When Sn₁ on bare wurtzite ZnO(10-10) is calculated with rev-vdW-DF2 (remark: the same calculation in r2SCAN+rVV10 missed its lab check on barriers; the adatom is metastable, as it's lower once it enters or rearranges the surface; assumes that the spin changes freely along the path), the minimum activation energy for surface diffusion by hopping is 0.207 eV and the hopping barrier in the direction with the second-lowest diffusion barrier is 1.500 eV.
When O_1 on W(100) is calculated with r2SCAN+rVV10 (remark: this method missed its lab check on barriers; the slab's magnetism may be an artefact), the minimum activation energy for surface diffusion by hopping is 0.752 eV and the hopping barrier in the direction with the second-lowest diffusion barrier is 0.752 eV.
When H_1 on Pd(100) is calculated with RPBE (remark: the same calculation in r2SCAN+rVV10 missed its lab check on barriers; the saddle is unconfirmed; the slab's magnetism may be an artefact), the minimum activation energy for surface diffusion by hopping is 0.033 eV.
When one Pt adatom on strained Cu(110) (εxx = εyy = +3%) is calculated with RPBE (remark: not checked against measurements; the adatom is metastable, as it's lower once it enters or rearranges the surface), the minimum activation energy for surface diffusion by hopping is 0.426 eV, the hopping barrier in the direction with the second-lowest diffusion barrier is 1.554 eV and the exchange diffusion barrier with a surface atom is 0.343 eV.
When a single Co adatom on Ta(110) with Ag in a quarter of its top layer is calculated with RPBE (remark: not checked against measurements; functionals disagree on its spin; the added element's arrangement is assumed), the minimum activation energy for surface diffusion by hopping is 1.127 eV and the exchange diffusion barrier with a surface atom is 0.623 eV.